Calculated properties

Crystal; Space group; Case; Method; Result; expt.
cubic ScCo2; Fd-3m, cubic; lattice parameters set to UCo2 values; OFR2; theoretical energy gap 0.00 eV; unstrained ScCo2 (MgCu2 type, Fd-3m): band gap = 0 eV (a metal, no gap)
monoclinic Fe2CoMn3; P2/m, monoclinic; -0.5% equibiaxial strain in (010); HSE; "mean density of states in a window of roughly ±0.4 eV centred on EF 0.345 states/eV per atom; largest on-site spin moment 3.499 μ_B"; -